First-principles data

monoclinic TaNb4N5 (C2/m, monoclinic), under 10 GPa | GGA-PBEsol | density of states within about 0.2 eV of the Fermi level: 0.396 states/eV per atom
tetragonal MnNiAgAl (P4mm, tetragonal) | LAK | density of states within about 0.2 eV of the Fermi level: 0.550 states/eV per atom | mean Fermi velocity: 3.984 10⁵ m/s | spin polarisation near the Fermi level: -37.04 % | largest spin moment on one atom: 3.699 μB
oP10-FeB4, under 2.5 GPa | r2SCAN meta-GGA | density of states within about 0.2 eV of the Fermi level: 0.304 states/eV per atom
orthorhombic Ti2TaVSi4 (Pmmm, orthorhombic), +0.75% strain applied along the [010] axis | MS2 | density of states within about 0.2 eV of the Fermi level: 0.495 states/eV per atom
monoclinic PtAgCu3 (Cm, monoclinic), [010], [001] shear strain component = +2.25% | PBE+SOC | density of states within about 0.2 eV of the Fermi level: 0.356 states/eV per atom
Mo (Im-3m), at 3 GPa | GGA-PBE | density of states within about 0.2 eV of the Fermi level: 0.628 states/eV per atom | mean Fermi velocity: 7.909 10⁵ m/s
trigonal ZrSi3C2Ge2 (P3m1, trigonal) | DFT-LDA | density of states within about 0.2 eV of the Fermi level: 0.309 states/eV per atom
In4AlPSb4 (P4mm) | GGA-PBEsol | density of states within about 0.2 eV of the Fermi level: 0.449 states/eV per atom
rhombohedral Ni3Sb (R-3m, rhombohedral) | r²SCAN+rVV10 | density of states within about 0.2 eV of the Fermi level: 0.860 states/eV per atom | mean Fermi velocity: 2.785 10⁵ m/s | spin polarisation near the Fermi level: -49.27 % | largest spin moment on one atom: 0.799 μB
AuAg2In (Fm-3m) | PBE+D3(BJ) | density of states within about 0.2 eV of the Fermi level: 0.280 states/eV per atom | mean Fermi velocity: 12.86 10⁵ m/s
orthorhombic TiSi (Cmmm, orthorhombic) | GGA-PBE | density of states within about 0.2 eV of the Fermi level: 0.566 states/eV per atom | mean Fermi velocity: 4.461 10⁵ m/s
Rh4CoAl3 (P3m1) | GGA-PBEsol | density of states within about 0.2 eV of the Fermi level: 0.662 states/eV per atom | spin polarisation near the Fermi level: -11.37 % | largest spin moment on one atom: 1.075 μB
rhombohedral CoPt (R-3m, rhombohedral), under 4 GPa | WC | density of states within about 0.2 eV of the Fermi level: 1.000 states/eV per atom | mean Fermi velocity: 4.142 10⁵ m/s | spin polarisation near the Fermi level: -62.76 % | largest spin moment on one atom: 1.865 μB; vs lab value: CoPt (CuAuI type, P4/mmm) at ambient pressure: ordered moment = 1.6 μB (for Co, atomically ordered)
Ta2NbC3 (I4/mmm) | r2SCAN meta-GGA | density of states within about 0.2 eV of the Fermi level: 0.272 states/eV per atom
hexagonal SrGa2 (P6/mmm, hexagonal), uniaxial [1-100] strain of +1.6%, laterally clamped | r2SCAN meta-GGA | density of states within about 0.2 eV of the Fermi level: 0.394 states/eV per atom | mean Fermi velocity: 5.911 10⁵ m/s | energy relative to the unstrained cell: 2.343 meV/atom | uniaxial stress, positive in tension: 1.880 GPa
WTiO4 (Cmmm), +3.6% shear strain between [100] and [001] | vdW-DF-C09 | density of states within about 0.2 eV of the Fermi level: 0.588 states/eV per atom | energy relative to the unstrained cell: 5.314 meV/atom | shear stress: 4.354 GPa